low-density non-crystalline InGaZnO$_4$ (mass density 5.24 g/cm³), Ga atom (neighbours O at 1.88, 1.94, 2.00 and 2.04 Å; H at 1.59 Å; nearest metal Zn at 3.06 Å; 1.59 Å from the defect) at an O vacancy holding one H (charge 0; as H on metal; the missing O was bonded to 2 Ga and 1 Zn; nearest metals Ga at 1.8 Å, Ga at 2.0 Å, Zn at 2.3 Å, In at 3.4 Å and In at 3.9 Å) | HSE06 on r2SCAN geometries (remark: a learned potential made the glass; it may ionize in a larger cell; this form is never the stable one in HSE06) | site-projected s spin magnetisation (PAW sphere) 0.015 electrons | l = 1 projected spin population in the atom's PAW augmentation sphere 0.018 electrons | local d spin magnetization in the PAW sphere 0.003 electrons